Nb1 Te6 Ti2 (P3̄1m)
functional: rev-vdW-DF2
formation energy: -0.60 eV/atom